Calculated properties

Formula & Symmetry & System & Method & Result \\
\hline
PtSnS$_{2}$Te$_{2}$ & P2/m & in the unit cell of TiPtS$_{2}$Te$_{2}$ & rev-vdW-DF2 & DOS near E$_{F}$ (about ±0.2 eV) 0.346 states/eV per atom \\
TaSn2 & P6222 & - & DFT (PBEsol) & DOS near E$_{F}$ (about ±0.2 eV) 0.504 states/eV per atom; shear modulus (VRH average) 75.25 GPa; Hill Young's modulus E$_{H}$ 189.0 GPa; ΔE (vs. Fddd phase) 100.6 meV per atom; VRH Poisson's ratio 0.256; isotropic aggregate V$_{P}$ 4.473 km/s \\
Pt2ZnGe2 & P-3m1 & at 8 GPa & HSE06 hybrid DFT & DOS near E$_{F}$ (about ±0.2 eV) 0.213 states/eV per atom; shear modulus (VRH average) 40.22 GPa; Hill Young's modulus E$_{H}$ 112.3 GPa; C$_{11}$ 206.1 GPa; C$_{12}$ 141.7 GPa; C$_{13}$ 170.1 GPa \\
Al$_{3}$BN$_{2}$P$_{2}$ & P3m1 & - & DFT (PBEsol) & DOS near E$_{F}$ (about ±0.2 eV) 0.073 states/eV per atom \\
FeMn3Ni3 & R3m & +1.6% uniaxial strain along [0001] & DFT-LDA & DOS near E$_{F}$ (about ±0.2 eV) 1.538 states/eV per atom \\
Ti3HfC4 & Cmmm & -3% biaxial strain in the (001) plane & DFT (PBEsol) & DOS near E$_{F}$ (about ±0.2 eV) 0.149 states/eV per atom; E$_{strain}$ 36.24 meV per atom; average in-plane stress (tensile positive) -19.08 GPa \\
α-tantalum hemicarbide & P$\bar{3}$m1 & - & SCAN & DOS near E$_{F}$ (about ±0.2 eV) 0.221 states/eV per atom; average Fermi velocity 4.989 10⁵ m/s \\
IrBaO$_{2}$ & Cmcm & (010)-plane biaxial strain: -1% & rVV10+SOC & DOS near E$_{F}$ (about ±0.2 eV) 0.396 states/eV per atom \\
Sc$_{4}$AsS$_{4}$ & C2/m & [100] axis strained uniaxially by +1.5% & r2SCAN meta-GGA & DOS near E$_{F}$ (about ±0.2 eV) 0.266 states/eV per atom; E$_{strain}$ 1.525 meV per atom; applied uniaxial stress (σ > 0 for tension) 1.555 GPa \\
InPd$_{2}$Sr & Pmma & (001)-plane biaxial strain: +2% & r2SCAN meta-GGA & DOS near E$_{F}$ (about ±0.2 eV) 0.386 states/eV per atom; E$_{strain}$ 6.551 meV per atom; average in-plane stress (tensile positive) 2.275 GPa \\
TiV$_{4}$C$_{5}$ & R$\bar{3}$m & at a pressure of 6 GPa & r2SCAN meta-GGA & DOS near E$_{F}$ (about ±0.2 eV) 0.389 states/eV per atom \\
PtSSe & I2$_{1}$2$_{1}$2$_{1}$ & in the unit cell of SnSSe & r2SCAN meta-GGA & DOS near E$_{F}$ (about ±0.2 eV) 0.866 states/eV per atom \\